[GFN1-xTB (tight binding)] In2AsP [P3m1], +2% biaxial strain in the (0001) plane, other dimensions held: E(ε) − E(0) = 8.670 meV per atom, half-trace of the in-plane stress tensor (compression negative) = 2.453 GPa
[GGA-PBEsol] PtTe, two-dimensional (2D) nanosheet: calculated electronic band gap = 0.00 eV